Calculated properties

zincblende beryllium selenide, sheared by +4.5% between the [001] and [110] axes; r2SCAN+rVV10; E_strain: 7.648 meV atom⁻¹; τ_shear: 3.182 GPa
weberite-type La3TaO7, uniaxial strain ε = +1% along [100]; PET-OMat-S (machine-learned potential); E_strain: 0.809 meV atom⁻¹; uniaxial normal stress (compression negative): 1.708 GPa